compound  space group  functional  result
LaSbS<sub>3</sub>  Pna2<sub>1</sub>  the study of doping limits (r²SCAN, against HSE06's band edges)  p-type doping limit above the valence-band top 0.49 eV; n-type doping limit below the conduction-band bottom 0.43 eV; lower doping limit 0.43 eV
Hf<sub>18</sub>C<sub>14</sub>Bi<sub>6</sub>NI  P31m  r2SCAN  calculated band gap 0.00 eV